compound & space group & method & formation energy from the elements [eV atom⁻¹] \\
\hline
C3 Ti2 V1 & P4/mmm & DFT-PBEsol & -0.79 \\
Mo1 N3 Y1 & Ama2 & PET-OMat-S (machine-learned potential) & -0.99 \\